| formula | case | theory | remark | result |
|---|---|---|---|---|
| a-InGaZnO4 at a low density of 5.24 g/cm³ | Zn atom (bonded to 4 O; 3.02 Å from the defect) at an O vacancy holding one H (charge -1; as H on metal; the missing O was bonded to 2 Ga and 1 Zn; nearest metals Ga at 1.4 Å, Ga at 1.4 Å, Zn at 1.9 Å, Ga at 3.8 Å and In at 3.8 Å) | HSE06 on r2SCAN geometries | such values missed their lab check; a learned potential made the glass; metals trap two of the electrons, and in HSE06 such forms are almost never as stable as charge +1; the sign means little, as η is near 1 | ⁶⁷Zn NQCC (C_Q) 24.5 MHz |
| Si(100)-(2×1) with coadsorbed NH2 and H (one pair per dimer, all NH2 along one edge of the dimer row) | band of the rock of CH3 bonded to Si (the 2nd highest in wavenumber of 3 such; 2 modes per cell) at the reacting site after the step N-H* + SiMe3(NMe2) → N-SiMe3* + HNMe2, 1.2 nm² cell | DFT-PBEsol | not checked against measurements; the product may have lower forms | per-cell infrared absorption intensity for light polarized normal to the surface 6.0 km/mol |
| Mo_Ni at the Σ3 (112)[1-10] STGB in CsCl-type NiAl | one solute atom per 0.80 nm² | DFT (r2SCAN) | not checked against measurements | impurity segregation energy at the most favourable site with respect to a substitutional lattice site in bulk NiAl (negative = exothermic) -0.44 eV |
| amorphous GaZnO_x (Ga/Zn = 5/1) | Ga atom (neighbours O at 1.80, 1.83 and 1.84 Å; nearest metal Ga at 2.51 Å; 4.83 Å from the defect) with the most spin in its sphere at an O vacancy holding one H (charge 0; as H on metal; the missing O was bonded to 3 Ga; nearest metals Ga at 1.7 Å, Ga at 1.8 Å, Ga at 2.4 Å, Ga at 3.4 Å and Ga at 3.7 Å) | DFT (r2SCAN) | a learned potential made the glass; this form is never the stable one in HSE06 | atomic s spin population ρs in the PAW sphere 0.059 electrons; np↑ − np↓ within the atomic PAW sphere 0.111 electrons; d contribution to the atomic spin moment inside the PAW sphere 0.017 electrons |
| SiClOC(CH3)(CHC(CH3)(O))/NiSi2(111) (Si-terminated) | - | rev-vdW-DF2 | this method missed its lab check | ΔEf (references: CH4(g), H2O(g), SiH4(g), HCl(g), H2(g)) 2.40 eV |
| the reactant complex of the gas-phase abstraction Ti(N(CH3)2)3Cp + H → Ti(CH3NCH2)(N(CH3)2)2Cp + H2 | doublet | ωB97X-D3(BJ) | - | d(C–H) for the bond broken by the reaction 1.11 Å; C-H Mayer bond order (bond broken by the reaction) 0.94; hydrogen–hydrogen distance for the bond formed by the reaction 2.97 Å; MBO(H–H) for the bond made in the reaction 0.00 |
| the gas-phase dissociative electron attachment e⁻ + HfCl3(O2CH) → HfCl3 + O2CH⁻ | - | r2SCAN-D4//ωB97X-D3(BJ) | not checked against measurements | thermochemical threshold at 0 K 2.12 eV |
| zinc blende GeSi | carbon interstitial (C_i), an ordered alloy, charge +1, spin 1/2, about C2v symmetry, nucleus: Si with 1 C at 1.84 Å and 3 Ge at 2.38 to 2.52 Å, 1.84 Å from the atom with the most spin, mean of 2 alike | DD-PBE0 on HSE06 geometries | sensitive to the k-mesh; rough, as it's sensitive to the k-mesh; the isotropic part lacks core polarization | isotropic ²⁹Si hyperfine parameter A_iso 22.6 MHz; anisotropic ²⁹Si hyperfine constant b (A∥ = a + 2b) -0.01 MHz |